Formula & Symmetry & Case & Functional & Remark & Result \\
\hline
a-SiO₂ with a surface OH coverage of 4.1 per nm² & - & reaction [C4H9O3P]H* + Mo(NtBu)2(NMe2)2 → [C4H9O3P]Mo(NtBu)2(NMe2)* + HNMe2 (Mo(NtBu)2(NMe2)2 = bis(tert-butylimido)bis(dimethylamido)molybdenum) at a full inhibitor layer of butylphosphonic acid (bound by BuPO3H2 + OH* → PC4H10O3* + H2O; 3.4 per nm²), less one molecule per cell,, in-plane cell area 1.45 nm², pressure of the gas 10 Pa & transition-state theory on optB88-vdW//r2SCAN+rVV10 & not checked against measurements; a chelated product may be lower; a lower path may exist; from a constrained structure, not a true saddle; one patch of a glass that a learned potential made; the slab has a lower form; the top may be a constrained point on the way into the layer; with estimated vibrations & log10 of the rate constant of the reverse reaction in s⁻¹ at 250 °C 0.1 \\
low-density a-InGaZnO₄ (ρ = 4.75 g/cm³) & - & O atom (neighbours Ga at 1.84 Å (which has 4 O), In at 2.08 Å (5 O), In at 2.13 Å (5 O)), melt-quench model no. 4, without defects & r2SCAN ΔSCF & not checked against measurements; a learned potential made the glass & O 1s XPS binding energy shift vs. the mean over O atoms in the defect-free film -0.17 eV \\
α-Al2O3 & R-3c & interstitial Ar, with the pure elements as reservoirs & r2SCAN with HSE06 band edges & a lower state may be missing; not checked against measurements & defect formation energy with EF halfway between the VBM and CBM 12.70 eV; stable charge state q at midgap EF 0.00 e \\
reaction MoH2(EtCp)2* + O* → MoH2(cyclo[C(CHCH3)CHCHCHCH])(EtCp)* + OH* on Mo(110) & - & - & optB88-vdW//rev-vdW-DF2 & the same calculation in rev-vdW-DF2 missed its lab check & activation energy relative to the separately adsorbed reactants 1.42 eV \\
gas-phase reaction SiH3(NEt2) → SiH3(NHEt) + C2H4 & - & - & PBE0-D3(BJ) & not checked against measurements & heat of reaction at 298 K (ΔH, negative if exothermic) 85.6 kJ/mol; entropy of reaction at 298 K and 1 bar 163 J/(mol K) \\
P + Os system (two neutral atoms in free space) & - & lowest-lying state found, classical elastic scattering, repulsive part of the interaction, P initially at rest, vs. Os lab kinetic energy & scalar-relativistic r2SCAN & not checked against measurements & Sn(E = 714 eV) 673 eV Å²; Sn(E = 2142 eV) 1280 eV Å²; Sn(E = 7142 eV) 2270 eV Å²; Sn(E = 21425 eV) 3480 eV Å² \\
gaseous Ru(PF3)3 & - & name: tris(trifluorophosphine)ruthenium & ωB97M-V without VV10//ωB97X-D3(BJ) & a ground state's spin is unsure & dipole moment 2.37 D \\
monoclinic hafnium oxide & P2₁/c & Pd dopant on a Hf site (Pd_Hf), most stable configuration of each charge state & r²SCAN & not checked against measurements & relaxation volume of the defect with charge -1, electron chemical potential at the VBM 4.3 Å^3; relaxation volume in charge state -1 with the Fermi level at the conduction band minimum 3.4 Å^3 \\
H-passivated Si(100)-2×1 with each dimer atom bonded to one H & - & reaction Si-H* + B2H6 → Si-B2H5* + H2, supercell area of 1.18 nm² & rev-vdW-DF2//r2SCAN+rVV10 & not checked against measurements; other bonds change too & reaction energy from the separated reactants to the separated products -0.11 eV \\
W2C & P-31m & Al migration by the interstitial mechanism & RPBE on r2SCAN geometries & not checked against measurements & migration barrier within the (001) plane 0.98 eV; 3D migration barrier 2.15 eV; highest saddle-point energy along the Al diffusion path relative to bulk Al 5.65 eV \\
RuCp2 adsorbed on Si0.5Ge0.5(100)-(2×1), with one H on each dimer atom & - & molecular adsorbate, areal density 0.82 nm⁻² & RPBE-D3//r2SCAN+rVV10 & not checked against measurements; one random arrangement of the alloy & binding energy to the surface (negative if bound) -0.52 eV \\
clean (110)-oriented RuAl surface & - & C atom (bonded to 3 H and N; one of 8 alike) of intact adsorbed Zr(NMe2)4, surface coverage 1.00 nm⁻² & PBEsol ΔSCF on r2SCAN+rVV10 geometries & its lab check passed, but had no case like this & C 1s core-level binding energy (CLBE, Fermi-level reference, aligned to one measured peak) 285.42 eV \\
clean (111) surface of iridium & - & C atom (bonded to 2 H and 2 C; C-C 1.51 to 1.52 Å) of intact adsorbed BuSH, surface coverage 0.98 nm⁻² & PBEsol ΔSCF on r2SCAN+rVV10 geometries & its lab check passed, but had no case like this & C 1s core-level binding energy (CLBE, Fermi-level reference, aligned to one measured peak) 284.28 eV \\
reaction Rh(cod)* → Rh* + cod* on Rh(211) & - & cod: 1,5-cyclooctadiene & rev-vdW-DF2 & this method missed its lab check; DFT didn't follow the whole path & activation barrier relative to the adsorbed reactant 1.40 eV \\
bare ruthenium(0001) & - & trichloro(cyclopentadienyl)hafnium adsorbed on a full inhibitor layer of butanethiol (bound by BuSH → C4H9S* + ½ H2; 5.7 per nm²), supercell area of 1.57 nm² & rev-vdW-DF2//r2SCAN+rVV10 & not checked against measurements & adsorption energy for molecular (undissociated) adsorption, negative if favourable -0.44 eV \\
reaction TaI₅* + AlI₃* → AlI₄* + TaI₄* on the Al-terminated Al₃Ta(110) surface & - & - & rev-vdW-DF2 & this method puts whole depositions too far uphill; a bond is so stretched that an adsorbate may be little more than its pieces & reaction energy for separately adsorbed reactants and products -0.65 eV \\
the gas-phase reaction [BH2(NEtMe)]2 → 2 BH2(NEtMe) & - & - & r2SCAN-D4//PBE0-D3(BJ) & not checked against measurements & ΔH_298K of dissociation 78.4 kJ/mol \\
reaction of [TiO(H₂O)₅]²⁺ with C₂H₈O₇P₂ in water to give [Ti(C₂H₇O₇P₂)(OH)(H₂O)₃]²⁺ and 2 H₂O & - & ligand, in any protonation state: 1-hydroxyethane-1,1-diphosphonate & r2SCAN-D4/SMD//B3LYP-D4 with 12 explicit outer waters & not checked against measurements, and ωB97M-V/SMD's mean absolute error on binding constants is 1.8 log units & logarithmic equilibrium constant log K at 25 °C 3.4 \\
Ar + Y system (two neutral atoms in free space) & - & lowest-energy electronic state found & scalar-relativistic r2SCAN & - & highest occupied orbital eigenvalue εH at 2 Å -2.68 eV; highest occupied orbital eigenvalue εH at 2.2 Å -2.54 eV; highest occupied orbital eigenvalue εH at 2.4 Å -2.69 eV; highest occupied orbital eigenvalue εH at 2.6 Å -2.82 eV; highest occupied orbital eigenvalue εH at 2.8 Å -2.93 eV; highest occupied orbital eigenvalue εH at 3 Å -3.00 eV \\
trivanadium silicide & Pm3̄n & vacancies created by randomly removing Si atoms, Si-site fraction 25%, overall site fraction 6.2/100 & GGA-PBEsol & many defects may have changed form on relaxing & minimum Si–Si nearest-neighbor distance 3.79 Å; d_min(Si–V) 2.39 Å; minimum V–V nearest-neighbor distance 2.05 Å \\
reaction NiCl₂* + Si* → NiCl* + SiCl* on Si-terminated NiSi₂(111) & - & - & harmonic transition-state theory on r2SCAN+rVV10//rev-vdW-DF2 & the same calculation in rev-vdW-DF2 missed its lab check on barriers; the path may rise further; the barrier may be too low, as DFT didn't follow the whole path; a lower minimum lies just before the saddle; only an estimate, as no saddle converged & log10 of the forward reaction rate per site in s⁻¹ at unit coverages and 200 °C 11.5; log10 of the forward reaction rate per site in s⁻¹ at unit coverages and 300 °C 11.7; log10 of the forward reaction rate per site in s⁻¹ at unit coverages and 400 °C 11.8 \\
substitutional O_N in the a-Al₂O₃-based stack between TiN(001) electrodes, O excess 5.2 nm⁻² & - & topmost electrode plane facing the oxide at interface 1, 5 Ti ligands, Ns = 8.6×10¹³ cm⁻² & r²SCAN & one site in one model; only its sign was checked against measurements & Δφbn (positive if EWF rises) -0.07 eV \\
gas-phase reaction GeCl2(C2H4) → GeCl2 + C2H4 & - & - & PBE0-D3(BJ) & not checked against measurements; a ligand is only loosely held & bond strength as the dissociation enthalpy at T = 298 K 30.2 kJ/mol; entropy of reaction at 298 K and 1 bar 125 J/(mol K) \\
reaction Cu(acac)2* + O* → Cu(acac)* + CH3C(O)2CHC(CH3)O* on Cu(111) & - & acac: acetylacetonate & harmonic transition-state theory on r2SCAN+rVV10//rev-vdW-DF2 & the same calculation in rev-vdW-DF2 missed its lab check on barriers; the saddle is only one stage's, and another may be higher; DFT didn't follow the whole path & log10 of the forward reaction rate per site in s⁻¹ at unit coverages and 200 °C 3.0; log10 of the forward reaction rate per site in s⁻¹ at unit coverages and 300 °C 4.3; log10 of the forward reaction rate per site in s⁻¹ at unit coverages and 400 °C 5.2; log10(k_rev/s⁻¹) at 300 °C, per site at unit coverages 7.9 \\
Ba-doped polar orthorhombic HfO₂ (Pca2₁) with Ba on 3.12% of cation sites and charge-compensating vacancies on 1.56% of O sites & - & on a (111) polar-phase template at -3% epitaxial strain, in its own energetically favored orientation, one Hf₃₁BaO₆₃ quasirandom configuration & r²SCAN & not checked against measurements & shortest cell edge in the pseudocubic setting 4.980 Å; length of the middle pseudocubic axis 5.034 Å; maximum pseudocubic lattice parameter 5.199 Å \\
the gas-phase reaction SnMe3(NC4H8) → SnMe3 + NC4H8 & - & NC4H8: pyrrolidino & PBE0-D3(BJ) & not checked against measurements & bond strength as the dissociation enthalpy at T = 298 K 245.6 kJ/mol; entropy of reaction at 298 K and 1 bar 178 J/(mol K) \\
oxygen vacancy near the interface of silicon (001) with HfO₂ & - & 1.1 Å into the amorphous HfO2 from interface 1, the upper (001) face of Si against HfO2, total charge +1, reaction: H in the O vacancy → the vacancy + H on a nearby anion & r²SCAN & one path at one site in one model; not checked against measurements & forward reaction barrier 1.51 eV \\
monolayer GeS in the SnS structure & - & biaxially strained by +1%, homogeneous polarization reversal with the lattice clamped & DFT-LDA & not checked against measurements & energy barrier for polarization reversal 86.95 meV per 4-atom cell \\
β-silicon nitride & - & P–vacancy complex (P_Si–Vac_N), most stable configuration of each charge state & HSE & not checked against measurements & thermodynamic transition level ε(+2/0) relative to the valence band maximum at a hydrostatic volumetric strain of -1.5% 1.726 eV; thermodynamic transition level ε(+2/0) relative to the valence band maximum at a hydrostatic volumetric strain of +1.5% 1.773 eV; (+2/0) charge transition level above the VBM at -2% biaxial strain in the (001) plane 1.431 eV; (+2/0) charge transition level above the VBM at +2% biaxial strain in the (001) plane 2.042 eV; ε(+2/0) − E_VBM for the lowest-energy orientation under [100] uniaxial stress at -1% strain 1.734 eV; ε(+2/0) − E_VBM for the lowest-energy orientation under [100] uniaxial stress at +1% strain 1.804 eV \\